Relaxed structures from a DFT study of Cu(P(CH3)3)(acac) adsorbed on Al/Cu-terminated θ-CuAl2(101)

They can include metastable forms and reference structures, such as a clean host or a free molecule. Learned potentials proposed many of the starting structures, and made any amorphous part.

A slab (Al64C8Cu33H16O2P), relaxed in rev-vdW-DF2 with the first 40 atoms held:
124
Lattice="14.366 0 0 -5.9777 13.0633 0 0 0 25" pbc="T T F"
Al 4.841 0.175 6
Al 9.481 1.808 6
Al -0.245 3.441 6
Al 4.395 5.074 6
Al 9.035 6.707 6
Al -0.691 8.339 6
Al 3.949 9.972 6
Al 8.589 11.605 6
Cu 0.677 1.055 6.348
Cu 5.317 2.688 6.348
Cu 9.958 4.321 6.348
Cu 0.232 5.954 6.348
Cu 4.872 7.587 6.348
Cu 9.512 9.22 6.348
Cu -0.214 10.852 6.348
Cu 4.426 12.485 6.348
Al 12.49 0.901 6.696
Al 2.764 2.534 6.696
Al 7.404 4.167 6.696
Al -2.322 5.8 6.696
Al 2.318 7.433 6.696
Al 6.958 9.066 6.696
Al -2.768 10.699 6.696
Al 1.872 12.332 6.696
Al 7.045 1.556 7.896
Al 11.685 3.189 7.896
Al 1.959 4.822 7.896
Al 6.599 6.455 7.896
Al -3.127 8.088 7.896
Al 1.513 9.721 7.896
Al 6.153 11.353 7.896
Al -3.573 12.986 7.896
Cu 4.492 1.402 8.244
Cu 9.132 3.035 8.244
Cu -0.594 4.668 8.244
Cu 4.046 6.301 8.244
Cu 8.686 7.934 8.244
Cu -1.04 9.567 8.244
Cu 3.6 11.2 8.244
Cu 8.24 12.833 8.244
Al 10.04 0.65 8.577
Al 0.311 2.279 8.589
Al 4.952 3.906 8.592
Al 9.587 5.541 8.584
Al -0.152 7.181 8.582
Al 4.475 8.822 8.599
Al 9.143 10.436 8.582
Al -0.572 12.061 8.608
Al 12.471 0.861 9.749
Al 2.297 7.367 9.72
Al -2.801 10.644 9.743
Al 2.75 2.477 9.763
Al 7.39 4.122 9.766
Al -2.347 5.744 9.762
Al 6.928 9.012 9.755
Al 1.865 12.293 9.777
Cu 3.645 0.091 10.134
Cu 8.278 1.734 10.131
Cu -1.454 3.358 10.147
Cu 3.192 4.982 10.147
Cu 7.827 6.63 10.149
Cu 7.381 11.523 10.132
Cu -1.905 8.265 10.15
Cu 2.74 9.951 10.262
Al 5.737 1.527 10.507
Al 10.361 3.171 10.504
Al 0.651 4.744 10.493
Al 5.278 6.398 10.514
Al 9.919 8.042 10.521
Al 0.204 9.697 10.486
Al 4.844 11.353 10.496
Al -4.906 12.963 10.486
Al 9.972 0.614 11.641
Al -0.218 7.063 11.578
Al 4.467 8.735 11.597
Al 9.067 10.37 11.612
Al -0.573 12.036 11.606
Al 0.229 2.202 11.658
Al 4.89 3.838 11.652
Al 9.513 5.476 11.657
Cu 1.9 8.407 11.94
Cu 7.467 0.352 12.025
Cu 12.071 1.985 12.039
Cu 2.355 3.58 12.041
Cu 6.991 5.243 12.04
Cu -2.74 6.865 12.033
Cu 6.56 10.146 12.027
Cu -3.241 11.787 11.985
Al 2.757 1.197 12.325
Al 7.448 2.854 12.344
Al 2.3 6.053 12.344
Al 6.956 7.75 12.349
Al -2.725 9.373 12.336
Al 6.554 12.664 12.316
Al 12.044 4.48 12.357
Al 2.277 11.159 12.596
O 1.281 10.014 13.719
Cu -1.677 11.194 13.714
O 3.63 11.274 13.865
H 4.793 1.47 14.761
H 0.711 7.569 14.803
C 1.617 9.482 14.865
H 6.402 0.774 15.041
C 3.768 10.673 15.002
H 5.882 10.606 15.108
H -0.383 8.865 15.293
C 0.647 8.491 15.412
C 5.391 0.872 15.465
C 2.814 9.785 15.52
P -1.338 12.277 15.645
H 2.389 0.11 15.741
C 5.04 10.964 15.728
H 5.17 12.052 15.828
H 5.438 1.389 16.436
H 0.851 8.238 16.459
H 3.018 9.301 16.474
C -2.944 12.637 16.453
H 5.08 10.486 16.714
H 0.684 11.4 16.681
H -3.441 11.694 16.722
C -0.353 11.552 17.014
H -0.772 10.579 17.304
H 3.173 0.188 17.355
H -0.355 12.223 17.886

A slab (Al64C8Cu33H16O2P), relaxed in rev-vdW-DF2 with the first 40 atoms held:
124
Lattice="14.366 0 0 -5.9777 13.0633 0 0 0 25" pbc="T T F"
Al 4.841 0.175 6
Al 9.481 1.808 6
Al -0.245 3.441 6
Al 4.395 5.074 6
Al 9.035 6.707 6
Al -0.691 8.339 6
Al 3.949 9.972 6
Al 8.589 11.605 6
Cu 0.677 1.055 6.348
Cu 5.317 2.688 6.348
Cu 9.958 4.321 6.348
Cu 0.232 5.954 6.348
Cu 4.872 7.587 6.348
Cu 9.512 9.22 6.348
Cu -0.214 10.852 6.348
Cu 4.426 12.485 6.348
Al 12.49 0.901 6.696
Al 2.764 2.534 6.696
Al 7.404 4.167 6.696
Al -2.322 5.8 6.696
Al 2.318 7.433 6.696
Al 6.958 9.066 6.696
Al -2.768 10.699 6.696
Al 1.872 12.332 6.696
Al 7.045 1.556 7.896
Al 11.685 3.189 7.896
Al 1.959 4.822 7.896
Al 6.599 6.455 7.896
Al -3.127 8.088 7.896
Al 1.513 9.721 7.896
Al 6.153 11.353 7.896
Al -3.573 12.986 7.896
Cu 4.492 1.402 8.244
Cu 9.132 3.035 8.244
Cu -0.594 4.668 8.244
Cu 4.046 6.301 8.244
Cu 8.686 7.934 8.244
Cu -1.04 9.567 8.244
Cu 3.6 11.2 8.244
Cu 8.24 12.833 8.244
Al 10.024 0.641 8.58
Al 0.283 2.283 8.618
Al 4.946 3.914 8.577
Al 9.618 5.536 8.612
Al -0.123 7.192 8.57
Al 4.497 8.803 8.588
Al 9.142 10.44 8.591
Al -0.571 12.065 8.583
Al 12.464 0.828 9.727
Al 2.742 2.478 9.736
Al 7.383 4.111 9.756
Al -2.302 5.758 9.784
Al 2.297 7.365 9.795
Al 6.934 9.014 9.76
Al -2.784 10.651 9.758
Al 1.857 12.267 9.777
Cu 3.646 0.071 10.115
Cu 8.275 1.716 10.146
Cu 3.19 5.003 10.147
Cu 7.817 6.629 10.132
Cu -1.902 8.279 10.125
Cu 2.743 9.879 10.149
Cu 7.386 11.521 10.145
Cu -1.456 3.392 10.25
Al 5.736 1.502 10.501
Al 10.357 3.142 10.502
Al 0.648 4.779 10.53
Al 5.277 6.423 10.508
Al 9.896 8.111 10.467
Al 0.202 9.698 10.497
Al 4.834 11.293 10.502
Al -4.895 12.964 10.526
Al 9.961 0.55 11.633
Al 4.933 3.843 11.596
Al 9.518 5.5 11.573
Al -0.21 7.138 11.565
Al 0.277 2.204 11.69
Al 4.432 8.732 11.654
Al 9.063 10.398 11.669
Al -0.651 12.006 11.653
Cu -2.802 6.899 11.947
Cu 7.44 0.335 12.046
Cu 12.106 1.892 11.97
Cu 2.471 3.564 12.003
Cu 7.006 5.24 12.032
Cu 1.906 8.495 12.049
Cu 6.545 10.119 12.038
Cu -3.176 11.756 12.029
Al 2.9 1.183 12.274
Al 7.426 2.843 12.338
Al 6.97 7.734 12.348
Al 2.225 6.065 12.396
Al -2.784 9.364 12.352
Al 1.872 11.001 12.363
Al 6.489 12.593 12.351
Al 11.904 4.457 12.553
Cu 0.765 4.185 13.518
O 10.771 3.854 13.932
O -1.207 5.025 13.86
H 1.052 0.753 14.645
H -0.687 7.547 14.834
C -1.584 5.64 14.964
H 3.41 2.502 15.108
C 10.632 4.439 15.076
H -0.53 1.224 15.31
H 8.523 4.473 15.284
H 0.402 6.296 15.432
C 0.557 1.287 15.47
P 1.073 3.046 15.471
C -0.635 6.659 15.494
C 11.554 5.384 15.567
C 9.397 4.085 15.838
C 2.844 2.954 15.935
H 9.283 2.991 15.871
H 3.232 3.97 16.094
H 0.821 0.802 16.423
H 11.319 5.905 16.494
H -0.879 6.965 16.518
H 2.984 2.356 16.848
H -0.785 3.667 16.93
H 9.395 4.498 16.853
C 0.308 3.636 17.039
H 0.663 4.649 17.274
H 0.57 2.964 17.871

A slab (Al64C8Cu33H16O2P), relaxed in rev-vdW-DF2 with the first 40 atoms held:
124
Lattice="14.366 0 0 -5.9777 13.0633 0 0 0 25" pbc="T T F"
Al 4.841 0.175 6
Al 9.481 1.808 6
Al -0.245 3.441 6
Al 4.395 5.074 6
Al 9.035 6.707 6
Al -0.691 8.339 6
Al 3.949 9.972 6
Al 8.589 11.605 6
Cu 0.677 1.055 6.348
Cu 5.317 2.688 6.348
Cu 9.958 4.321 6.348
Cu 0.232 5.954 6.348
Cu 4.872 7.587 6.348
Cu 9.512 9.22 6.348
Cu -0.214 10.852 6.348
Cu 4.426 12.485 6.348
Al 12.49 0.901 6.696
Al 2.764 2.534 6.696
Al 7.404 4.167 6.696
Al -2.322 5.8 6.696
Al 2.318 7.433 6.696
Al 6.958 9.066 6.696
Al -2.768 10.699 6.696
Al 1.872 12.332 6.696
Al 7.045 1.556 7.896
Al 11.685 3.189 7.896
Al 1.959 4.822 7.896
Al 6.599 6.455 7.896
Al -3.127 8.088 7.896
Al 1.513 9.721 7.896
Al 6.153 11.353 7.896
Al -3.573 12.986 7.896
Cu 4.492 1.402 8.244
Cu 9.132 3.035 8.244
Cu -0.594 4.668 8.244
Cu 4.046 6.301 8.244
Cu 8.686 7.934 8.244
Cu -1.04 9.567 8.244
Cu 3.6 11.2 8.244
Cu 8.24 12.833 8.244
Al 10.046 0.648 8.582
Al 0.284 2.286 8.612
Al 4.968 3.908 8.581
Al 9.592 5.538 8.599
Al -0.134 7.176 8.579
Al 4.506 8.807 8.589
Al 9.14 10.441 8.594
Al -0.584 12.076 8.58
Al 2.742 2.487 9.748
Al 12.475 0.856 9.792
Al 7.393 4.112 9.77
Al -2.361 5.749 9.76
Al 2.29 7.38 9.76
Al 6.945 9.013 9.766
Al -2.777 10.651 9.761
Al 1.847 12.267 9.76
Cu 3.629 0.096 10.136
Cu 8.272 1.727 10.144
Cu 3.222 4.994 10.132
Cu 7.834 6.624 10.147
Cu -1.871 8.25 10.146
Cu 2.74 9.876 10.146
Cu 7.383 11.53 10.148
Cu -1.461 3.39 10.238
Al 0.698 4.806 10.364
Al 5.718 1.52 10.505
Al 10.389 3.17 10.505
Al 5.296 6.421 10.502
Al 9.893 8.123 10.465
Al 0.19 9.679 10.523
Al 4.858 11.247 10.486
Al -4.917 12.985 10.532
Al 9.965 0.503 11.523
Al 4.896 3.851 11.64
Al 9.571 5.493 11.605
Al -0.661 12.009 11.649
Al 0.242 2.239 11.694
Al -0.244 7.09 11.732
Al 4.421 8.714 11.664
Al 9.064 10.412 11.67
Cu 7.434 0.335 12.027
Cu 2.385 3.611 12.016
Cu 7.017 5.236 12.04
Cu -2.826 6.975 11.96
Cu 1.882 8.512 12.044
Cu 6.547 10.102 12.043
Cu -3.191 11.795 12.024
Cu 12.046 1.896 12.057
Al 2.801 1.218 12.327
Al 7.371 2.835 12.343
Al 2.367 6.14 12.28
Al -2.757 9.428 12.348
Al 6.5 12.577 12.347
Al 6.974 7.726 12.353
Al 1.862 11.009 12.354
Cu 0.168 4.701 12.757
Al 12.068 4.915 13.112
O 11.442 3.258 13.77
H 9.506 1.335 14.229
C 10.623 3.068 14.781
O 11.702 5.725 14.761
H 11.059 0.993 14.998
C 10.19 1.669 15.034
P 0.546 4.558 14.986
H 2.452 3.044 15.079
H 2.977 4.742 15.056
H 1.08 6.878 15.415
H -0.432 2.399 15.516
C 2.238 4.046 15.478
C 10.185 4.116 15.595
C 10.735 5.406 15.561
H -0.646 6.545 15.717
H 9.75 7.26 15.817
C 0.373 6.16 15.857
H 9.668 1.571 15.993
C -0.454 3.391 15.991
H -1.495 3.728 16.051
H 9.432 3.892 16.349
C 10.238 6.498 16.451
H 2.319 4.038 16.577
H 0.591 6.045 16.929
H 11.082 6.997 16.949
H -0.041 3.316 17.008
H 9.519 6.139 17.196

A slab (Al64C8Cu33H16O2P), relaxed in rev-vdW-DF2 with the first 40 atoms held:
124
Lattice="14.366 0 0 -5.9777 13.0633 0 0 0 25" pbc="T T F"
Al 4.841 0.175 6
Al 9.481 1.808 6
Al -0.245 3.441 6
Al 4.395 5.074 6
Al 9.035 6.707 6
Al -0.691 8.339 6
Al 3.949 9.972 6
Al 8.589 11.605 6
Cu 0.677 1.055 6.348
Cu 5.317 2.688 6.348
Cu 9.958 4.321 6.348
Cu 0.232 5.954 6.348
Cu 4.872 7.587 6.348
Cu 9.512 9.22 6.348
Cu -0.214 10.852 6.348
Cu 4.426 12.485 6.348
Al 12.49 0.901 6.696
Al 2.764 2.534 6.696
Al 7.404 4.167 6.696
Al -2.322 5.8 6.696
Al 2.318 7.433 6.696
Al 6.958 9.066 6.696
Al -2.768 10.699 6.696
Al 1.872 12.332 6.696
Al 7.045 1.556 7.896
Al 11.685 3.189 7.896
Al 1.959 4.822 7.896
Al 6.599 6.455 7.896
Al -3.127 8.088 7.896
Al 1.513 9.721 7.896
Al 6.153 11.353 7.896
Al -3.573 12.986 7.896
Cu 4.492 1.402 8.244
Cu 9.132 3.035 8.244
Cu -0.594 4.668 8.244
Cu 4.046 6.301 8.244
Cu 8.686 7.934 8.244
Cu -1.04 9.567 8.244
Cu 3.6 11.2 8.244
Cu 8.24 12.833 8.244
Al 10.047 0.648 8.578
Al 0.298 2.276 8.584
Al 4.945 3.904 8.599
Al 9.587 5.538 8.585
Al -0.15 7.179 8.583
Al 4.477 8.82 8.603
Al 9.153 10.442 8.58
Al -0.577 12.069 8.613
Al 2.714 2.49 9.741
Al 2.303 7.356 9.725
Al 12.476 0.86 9.756
Al 7.386 4.113 9.776
Al -2.345 5.744 9.769
Al 6.937 9.014 9.758
Al -2.784 10.647 9.762
Al 1.866 12.291 9.778
Cu 8.302 1.734 10.132
Cu 7.824 6.622 10.146
Cu -1.907 8.259 10.142
Cu 7.391 11.523 10.145
Cu 3.635 0.107 10.153
Cu -1.455 3.358 10.152
Cu 3.199 4.974 10.165
Cu 2.738 9.942 10.258
Al 5.802 1.531 10.352
Al 10.366 3.17 10.507
Al 0.635 4.78 10.485
Al 5.276 6.398 10.525
Al 9.914 8.05 10.511
Al 0.193 9.705 10.511
Al 4.849 11.35 10.496
Al -4.901 12.947 10.494
Al -0.23 7.089 11.609
Al 4.462 8.736 11.612
Al -0.605 12.008 11.63
Al 9.963 0.605 11.658
Al 0.211 2.208 11.669
Al 4.874 3.836 11.701
Al 9.512 5.482 11.659
Al 9.076 10.369 11.65
Cu 1.905 8.407 11.943
Cu 7.459 0.34 12.024
Cu 12.065 1.984 12.047
Cu 2.303 3.61 12.036
Cu 6.987 5.237 12.043
Cu -2.746 6.875 12.04
Cu 6.562 10.141 12.032
Cu -3.185 11.762 12.02
Al 2.675 1.216 12.302
Al 7.453 2.848 12.334
Al 6.958 7.744 12.348
Al -2.759 9.376 12.344
Al 6.542 12.661 12.329
Al 12.04 4.484 12.362
Al 2.281 6.065 12.373
Al 2.243 11.13 12.567
Cu 5.21 1.435 12.716
O 1.111 10.194 13.734
O 3.588 11.185 13.849
P 5.081 1.228 14.949
C 1.337 9.774 14.944
H 0.158 8.012 14.972
C 3.602 10.73 15.059
H -1.603 11.986 15.204
H 2.997 0.034 15.335
H 5.698 10.481 15.279
H 3.442 2.95 15.425
H -0.723 9.472 15.422
H 1.152 13.06 15.374
H 7.383 1.748 15.527
H 5.104 3.576 15.544
C 0.242 8.955 15.542
C 2.528 10.034 15.632
C -1.933 12.944 15.633
C 6.694 0.927 15.768
C 4.453 2.725 15.795
C 4.868 10.973 15.815
H 5.095 12.05 15.813
H 0.419 8.722 16.599
H 2.633 9.661 16.649
H -1.86 12.908 16.73
H 4.82 10.601 16.845
H 6.574 0.847 16.86
H 4.429 2.59 16.887
